With r2SCAN+rVV10, we obtain for NaCrSe2 (space group R-3m) (face: (0 0 1), rich: Se) a surface energy of the most stable (001) termination in the Se-rich limit of 0.59 J m⁻² and a work function of the most stable (001) termination in the Se-rich limit of 6.17 eV.